First-principles data

Task: estimate the r2SCAN+rVV10 result for a C atom (in C3H9OSi; bonded to 3 H and Si; one of 2 alike) of the adsorbed product of the step O-SiMe3* + H2O2 → O-SiMe2(OMe)* + H2O (earlier: SiMe3(NMe2) binds at O-H and loses NMe2 as HNMe2) on silanol-terminated SiO2 (α-cristobalite, (101) face) with 4.9 single ≡Si–OH sites per nm² (adsorbate coverage of 0.61 per nm²) (remark: the product may have lower forms).
Answer: C–H bond length 1.09 Å, C–Si bond length 1.85 Å and vertical offset Δz from the highest non-H atom of the pre-adsorption surface 1.6 Å